Ti3MoC3 (space group Cmcm)
functional: r²SCAN
DOS within ~0.4 eV of EF: 0.330 states/eV per atom

corundum-type V2O3 (space group R-3c), In substituting for V, 1 in 16
functional: GGA-PBEsol
remark: doubtful
DOS within ~0.4 eV of EF: 0.653 states/eV per atom
maximum local spin moment: 1.203 Bohr magnetons

ordered Ta0.5Nb0.5N (space group P-3m1), S-for-N substitution (S_N), 5.56% S doping
functional: rMS-RPBEl
DOS within ~0.4 eV of EF: 0.295 states/eV per atom

Ti4C3O (space group R-3m), neutral Ti vacancy defect (v_Ti) (next to 3 C and 3 O), 32 atoms per supercell
functional: mBEEF
DOS within ~0.4 eV of EF: 0.201 states/eV per atom

Ca3Zn (space group Cmcm), Hf-for-Ca substitution (Hf_Ca) (6-fold site), 1-in-18 replacement
functional: GGA-PBEsol
DOS within ~0.4 eV of EF: 1.085 states/eV per atom

Sr3Ga8 (space group P-1)
functional: r²SCAN+SOC
DOS within ~0.4 eV of EF: 0.350 states/eV per atom

Mo3Ir (space group Pm-3n), Pd-for-Mo substitution (Pd_Mo), 1-in-24 replacement
functional: AM05
DOS within ~0.4 eV of EF: 0.940 states/eV per atom

LiVO2 (space group I41/amd), neutral Li vacancy, 32-atom cell
functional: GGA-PBEsol
DOS within ~0.4 eV of EF: 0.504 states/eV per atom
degree of spin polarisation around EF: 1.20 %
total spin moment per cell: 0.265 Bohr magnetons
maximum local spin moment: 1.163 Bohr magnetons

Hf4NbCN4 (space group R3m), neutral H interstitial (H_i), 30 atoms per supercell
functional: GGA-PBEsol
remark: doubtful: it relaxed to a cell whose proportions differ from the given one's by over 8%
DOS within ~0.4 eV of EF: 0.296 states/eV per atom

Ba6O5F (space group C2/m), N-for-O substitution (N_O) (site 3 of 3), 1-in-15 replacement
functional: HSEsol
DOS within ~0.4 eV of EF: 0.138 states/eV per atom

Sr3Ru4Sn4 (space group I-43m)
functional: r²SCAN
DOS within ~0.4 eV of EF: 0.655 states/eV per atom

Mg2Pd2Pt4B (space group I4/mmm)
functional: LAK
DOS within ~0.4 eV of EF: 0.481 states/eV per atom